DFT results

| Formula | Case | Functional | Remark | log10(k1/s⁻¹), forward step, T = 200 °C | log10(k1/s⁻¹), forward step, T = 300 °C | log10(k1/s⁻¹), forward step, T = 400 °C |
|---|---|---|---|---|---|---|
| transfer of one hydrogen atom from (CH₃)₃CNH₂* to the surface, leaving CH₃C(CH₂)(CH₃)NH₂*, on Rh(111) initially covered with 1.9 EtCp groups/nm² | slab area 1.57 × 10⁻¹⁴ cm² per cell | harmonic transition-state theory on RPBE//rev-vdW-DF2 | may be too fast, as any rise to the separated fragments isn't counted | -3.0 | -0.3 | 1.6 |